Computed values

NbTaO5 [P2/m], Hf_Ta center, 1 of 4 replaced by rSCAN (remark: doubtful: it includes the strain energy of another functional's geometry) -> substitution energy 0.39 eV
Al9Nb3Ti4 [P4/mmm], Zr_Ti center (site 3 of 3), 1 of 8 replaced by LAK (remark: doubtful: it includes the strain energy of another functional's geometry) -> substitution energy -0.07 eV
GaAl2N3 [P3m1], S substituting for N (site 5 of 6), 1 in 24 by DFT (PBE) -> substitution energy 3.59 eV
Ga2In6PAs7 [Pm], Te_As center (site 2 of 7), 1 of 14 replaced by DFT (r2SCAN) (remark: doubtful) -> substitution energy 0.66 eV